HSE gives a carbon–calcium defect pair (CO–CaAl) in α-aluminum(III) oxide (charge -1, spin 1, about C1 symmetry, nucleus: C with 3 Al at 1.91 to 2.08 Å and 1 Ca at 2.34 Å, part of the defect and with the most spin) a smallest-magnitude principal value of the ¹³C hyperfine tensor of -45.9 MHz, a ¹³C hyperfine tensor eigenvalue with the second-largest absolute value of 55.9 MHz, a principal ¹³C hyperfine coupling constant of largest magnitude of 65.8 MHz and a part of the ¹³C hyperfine constant a_iso due to core-electron spin polarization of -79.8 MHz.
HSE predicts that Tc on C's site in C (Fd-3m) (charge 0, spin 1/2, about D2d symmetry, nucleus: C with 4 C at 1.51 to 1.56 Å, 2.57 Å from the atom with the most spin, mean of 4 alike) has a smallest-magnitude principal value of the ¹³C hyperfine tensor of 34.8 MHz, a ¹³C hyperfine tensor eigenvalue with the second-largest absolute value of 35.0 MHz, a principal ¹³C hyperfine coupling constant of largest magnitude of 43.7 MHz and a part of the ¹³C hyperfine constant a_iso due to core-electron spin polarization of -1.94 MHz.
HSE predicts that osmium at the silicon position (OsSi) in 4H-carborundum (4H polytype, charge +2, spin 1, on the quasi-cubic site of Si, about C3v symmetry, nucleus: C with 4 Si at 1.88 to 1.89 Å, 4.8 Å from the atom with the most spin, mean of 3 alike) has a smallest-magnitude principal value of the ¹³C hyperfine tensor of 0.78 MHz, a ¹³C hyperfine tensor eigenvalue with the second-largest absolute value of 0.79 MHz, a principal ¹³C hyperfine coupling constant of largest magnitude of 2.55 MHz and a part of the ¹³C hyperfine constant a_iso due to core-electron spin polarization of -0.44 MHz.